DFT results

ScZnGaO4 (space group R3m), P substituting for O (next to 3 Sc and 1 Zn), 1 in 16; PBEsol; energy of substitution: 6.6 eV
Y3Au4Ga2 (space group C2/m), (010) surface, 6.8 Å film; HSE06; E_vac − EF: 4.1 eV
RaCd2P2 (space group I4/mmm), neutral vacancy on the phosphorus sublattice (V_P), vs. pure elements, 25 atoms/cell; MS-PBEl; defect formation enthalpy ΔHf: 1.6 eV
Re2SSeTe2 (space group P-1), nanosheet, 3L; optB88-vdW; electron band mass: 1.59 m0
SrRhIrGe2 (space group F222); optB88-vdW; density of states within about 0.4 eV of the Fermi energy: 0.321 states/eV per atom
Pt2Si (space group P31m), lead incorporated on the silicon sublattice (Pb_Si) (site 1 of 2), 1/9 substitution; r²SCAN; energy of substitution: 3.0 eV
MgPrNi4 (space group F-43m), neutral magnesium-on-nickel antisite defect (Mg_Ni), vs. pure elements, 24 atoms/cell; mBEEF (remark: doubtful: it includes the strain energy of another functional's geometry); defect formation enthalpy ΔHf: 0.5 eV
LiCl(110) surface (space group P4_2/mnm), film thickness 11.6 Å; MACE-MPA-0 (machine-learned potential); E_surf: 0.6 J m⁻²
CN (space group Pnnm), As substituting for C, 1 in 16; HISS; computed gap between the highest occupied and lowest unoccupied levels: 2.306 eV; total magnetic moment per cell: 1 μB; max. atomic spin moment ms: 0.182 μB
Zr2Ti3Ir (space group R-3m), V substituting for Ti, 1 in 12; HSE06; energy of substitution: 0.1 eV
SrAg2S2 (space group P-3m1); PBEsol; volume per atom: 21 Å^3/atom
Na2TlPS4 (space group I-42m), (100) surface, 10.6 Å film; PET-OMat-S (machine-learned potential); E_surf: 0.2 J m⁻²